Within HISS, interstitial O near the interface of SiO2 on 4H-SiC(1-100) (0.1 Å into the amorphous SiO2 from interface 2, bonded to 1 C + 2 Si at charge +2, bonded to 2 Si at charge -2) (remark: one site in one model; the same calculation in HSE06 missed its lab check) is found to have a transition level above valence band of 4H-SiC (+2/+1) of 0.39 eV and a transition level above valence band of 4H-SiC (+1/0) of 1.33 eV.